formula  symmetry  case  functional  remark  result
Sr$_{2}$Cu$_{4}$AlGe$_{3}$  C222  Pd replacing Cu (site 3 of 3), 1 in 12  SOGGA  doubtful: it includes the strain energy of another functional's geometry  substitution energy -1.03 eV
Ba$_{5}$Ta$_{3}$NbO$_{15}$  P3m1  -  PBEsol  -  volume 14.1 Å³/atom
NbTi$_{5}$C$_{6}$  P$\bar{3}$m1  W replacing Ti (site 1 of 3), 1 in 20  r2SCAN  -  substitution energy 1.35 eV
Fe$_{11}$Co$_{2}$Pt$_{2}$Ni  Pmm2  neutral Ni-on-Pt antisite (next to 2 Co, 10 Fe and 2 Ni), 32-atom cell, from the pure elements  SevenNet-l3i5 (machine-learned potential)  -  formation energy 0.41 eV
KNdS$_{2}$  R$\bar{3}$m  -  PBEsol  -  magnetic moment 0.75 μB/atom
CoNi$_{2}$  -  (001) surface slab, about 10 Å thick  HSE06  -  density of states within about 0.2 eV of the Fermi level 0.266 states/eV per atom; largest spin moment on one atom 2.181 μB
(001)-oriented AgAl surface  Pmmn  18.9 Å film  TM  doubtful  density of states within about 0.2 eV of the Fermi level 0.365 states/eV per atom
Y2AuIn8  Cmmm  neutral Y-on-In antisite (site 3 of 3), 33-atom cell, from the pure elements  PBEsol  -  formation energy -0.49 eV
6R-TaSe$_{2}$  -  Si replacing Se (site 3 of 4), 1 in 16  HSE06+D3(BJ)  -  density of states within about 0.4 eV of the Fermi level 0.389 states/eV per atom
LaPtAs  -  (110) surface slab, about 7 Å thick (on the ordered crystal's own axes), with Eu for the outermost La  HSE06  -  density of states within about 0.2 eV of the Fermi level 0.310 states/eV per atom; spin polarisation near the Fermi level 9.08 %; largest spin moment on one atom 6.948 μB
Zn$_{7}$S$_{4}$Te$_{3}$  R3m  Cd replacing Zn (site 7 of 7), 1 in 21  optB86b-vdW  -  calculated gap between filled and empty levels 0.058 eV
MnFe  R-3m  -  MS1  doubtful: the cells may be in different spin or electronic states, so their differences needn't come from the stated change  density of states within about 0.2 eV of the Fermi level 0.729 states/eV per atom; spin polarisation near the Fermi level -5.71 %; largest spin moment on one atom 1.054 μB
(110)-oriented KAs$_{2}$ surface  C2/m  13.7 Å film  HSE06  -  calculated band gap 1.04 eV
(10$\bar{1}$0)-oriented CrRh$_{5}$ surface  P$\bar{6}$2m  4.0 Å film  LDA+SOC  -  density of states within about 0.2 eV of the Fermi level 1.841 states/eV per atom; largest spin moment on one atom 1.698 μB; largest orbital moment on one atom, in size 0.025 μB
ScPdIn2  Cmcm  (001) surface, 10.9 Å film  r2SCAN+D3(BJ)-ATM  -  density of states within about 0.2 eV of the Fermi level 0.569 states/eV per atom
Fe$_{2}$Ga$_{2}$S$_{5}$  P6$_{3}$/mmc  freestanding sheet, 1 layer  HISS  not the ground state; doubtful  calculated band gap 2.05 eV
Ru$_{2}$Rh$_{3}$CoAl$_{6}$  I4/mmm  neutral vacancy on the Rh sublattice (8-fold site), 24-atom cell, from the pure elements  r2SCAN+rVV10  -  formation energy 2.99 eV
Ru2Ir2Co  R3m  -  MACE-MPA-0 (machine-learned potential)  -  shear modulus (Hill average) 195.0 GPa; Young's modulus (Hill average) 486.5 GPa; elastic constant C11 647.4 GPa; elastic constant C12 212.5 GPa; elastic constant C13 152.7 GPa; elastic constant C33 571.5 GPa
Mn$_{2}$VPO$_{7}$  Cm  neutral Li in an interstitial position, 33-atom cell  HSE06  -  calculated widest gap near the Fermi level 2.235 eV; calculated gap between filled and empty levels 2.235 eV; net spin moment of the cell 31 μB; largest spin moment on one atom 4.396 μB
(101)-oriented Rh$_{5}$Cu surface  P4/mmm  7.8 Å film  PBEsol  -  surface energy 2.65 J/m2
CaWO$_{4}$  I4$_{1}$/a  Se replacing W, 10% Se  DD-RSH-CAM+SOC  -  calculated widest gap near the Fermi level 7.613 eV; calculated gap between filled and empty levels 7.613 eV
Ag$_{2}$BiSbO$_{2}$S$_{2}$  Imma  -  rev-vdW-DF2  -  volume 17.4 Å³/atom
ZrIr$_{2}$Cu  P4/mmm  neutral vacancy on the Cu sublattice, 32-atom cell  HSE06  -  density of states within about 0.4 eV of the Fermi level 0.594 states/eV per atom
VPt$_{6}$Pd  P4/mmm  -  PBEsol  -  density of states within about 0.4 eV of the Fermi level 1.062 states/eV per atom